Computed values

ωB97M-V/C-PCM//B3LYP-D4 run on the aqueous cleavage of the Si-N bond of Si(NH2)3-NH2 (a cluster model of silicon nitride) by OH⁻ with N(CH3)4⁺, 3 further explicit waters, etchant at 1 mol/L, its parts already together, associative path (remark: this method missed its lab check) finished: Gibbs energy of the reactant complex relative to the separated reactants (25 °C) = 36.3 kJ/mol, Gibbs energy of the first transition state relative to the separated reactants (Si-O forms, 25 °C) = 62.0 kJ/mol, Gibbs energy of the first intermediate relative to the separated reactants (adduct, 25 °C) = 50.1 kJ/mol, Gibbs energy of the second intermediate relative to the separated reactants (adduct, 25 °C) = 20.9 kJ/mol, Gibbs energy of the third transition state relative to the separated reactants (Si-N breaks, 25 °C) = 19.4 kJ/mol, Gibbs energy of the product complex relative to the separated reactants (25 °C) = -35.8 kJ/mol
PBEsol (partly with r²SCAN force constants) + T-matrix and Boltzmann transport run on InAs, point defect N_As, neutral, 1e20 defects/cm³ (remark: the same calculation in r2SCAN missed its lab check; the host's gap nearly or wholly closes in this functional) finished: mean phonon-defect scattering rate from the force-constant change alone (0.5 THz) = 0.016 ns⁻¹, mean phonon-defect scattering rate from the force-constant change alone (1 THz) = 1.5 ns⁻¹, mean phonon-defect scattering rate from the force-constant change alone (1.5 THz) = 43 ns⁻¹, mean phonon-defect scattering rate from the force-constant change alone (2 THz) = 64 ns⁻¹
RPBE run on adatom in the Mo/bcc-Mo(211) system, ideal cut (remark: the same calculation in r2SCAN missed its lab check) finished: migration barrier (along [-111]) = 0.61 eV, activation energy of diffusion, formation plus migration (along [-111]) = 1.53 eV, migration barrier (across [-111]) = 1.14 eV, activation energy of diffusion, formation plus migration (across [-111]) = 2.06 eV
rev-vdW-DF2 run on surface reaction cyclo[CH(O)CHCHCHCH](ads) → cyclo[CCH(O)CHCHCH](ads) + H(ads) on Rh(211) (remark: this method missed its lab check) finished: activation barrier from the adsorbed reactant = 0.64 eV
DFT-PBEsol run on single adsorbed Ir atom on Ir(111) surface-alloyed with Mg to 25% of the top layer (remark: not checked against measurements; the added element's arrangement is assumed) finished: hopping diffusion barrier in the easiest direction = 1.385 eV, barrier for exchange with a surface atom = 1.184 eV
LAK on r²SCAN geometries run on Sn-doped 3C-SiC (F-43m) with 3.7% of the C sites substituted (1.8×10²¹ cm⁻³), periodic array of neutral dopants, at the undoped r2SCAN lattice, no spin-orbit coupling (remark: not checked against measurements) finished: band velocity relative to the undoped band's (corrected for the array's band folding, conduction band, at the level that one electron per dopant would reach) = 1, spectral weight kept by the unfolded band (conduction band, at the level that one electron per dopant would reach) = 79 %, share of the band on Sn (conduction band, at the level that one electron per dopant would reach) = 5.8 %, share of the band on the replaced atom before doping (conduction band, at the level that one electron per dopant would reach) = 1.1 %
r²SCAN+rVV10 run on S-substituted monoclinic HfO2(-111) (5.3 O/nm² replaced, initially bare surface), 1.31 nm² cell finished: number of broken back bonds in the cell = 0.0
ωB97M-V//PBE0-D3(BJ) run on the gas-phase reaction Ru(acac)3 + HF → RuF(acac)2 + Hacac, acac: acetylacetonato (remark: not checked against measurements; the saddle lies below the separated products; the barrier from the reactants' complex may be much higher) finished: activation enthalpy at 298 K (one step, from separated reactants) = 75.4 kJ/mol, Gibbs energy of activation at 298 K and 1 bar (one step, from separated reactants) = 116 kJ/mol, Gibbs energy of activation at 500 K and 1 bar (one step, from separated reactants) = 145 kJ/mol, Gibbs energy of activation at 700 K and 1 bar (one step, from separated reactants) = 175 kJ/mol
r²SCAN+rVV10//rev-vdW-DF2 run on reaction Ti(N(CH3)2)4(g) + 2 SiH2I2(g) → TiSi2(s) + 4 CH3NCH2(g) + 2 H2(g) + 4 HI(g) (remark: this method missed its lab check, putting depositions too far uphill) finished: electronic reaction energy = 8.06 eV, reaction free energy with each gas at 1 bar (200 °C) = 2.77 eV, reaction free energy with each gas at 1 bar (300 °C) = 1.85 eV, reaction free energy with each gas at 1 bar (400 °C) = 0.91 eV
r²SCAN on HSE06 geometries run on alpha-quartz SiO2 in P3221, #154, point defect N_O, charge 0, spin 1/2, about C1 symmetry, nucleus: O with 2 Si at 1.61 Å, 2.69 Å from the atom with the most spin, the higher in isotropic coupling's size of 2 such finished: quadrupole coupling eQVzz/h of ¹⁷O = -5.00 MHz, net spin on the atom (in its Voronoi cell) = 0.039 electrons
rev-vdW-DF2//r²SCAN+rVV10 run on Si(111) with a monolayer of H (one on each outermost Si atom), etch step (*Si)3Si• + BCl3(g) → (*Si)3SiCl + BCl2(g) (the dangling bond taking Cl from BCl3), 1.15 nm² cell (remark: not checked against measurements) finished: reaction energy (from the separated reactants to the separated products) = 0.80 eV, reaction energy (from the separated reactants to the adsorbed products, before desorption) = 0.56 eV, desorption energy of the gaseous product = 0.24 eV
r²SCAN-D4//PBE0-D3(BJ) run on gas-phase reaction NHNH → NHN + H (remark: not checked against measurements) finished: reaction enthalpy at 298 K = 243.1 kJ/mol